Eu2(SO4)F2 [C2] / r²SCAN (remark: the magnetic order is undecided) / largest atomic moment 6.78 μB / magnetisation 1.23 T / lead of parallel spins over the best other order 0.0 meV per magnetic atom
Cs₃CuO₃ [C2/m] / r2SCAN+rVV10 (remark: the magnetic order is undecided) / largest atomic moment 0.83 μB / magnetisation 0.15 T / lead of parallel spins over the best other order 0.0 meV per magnetic atom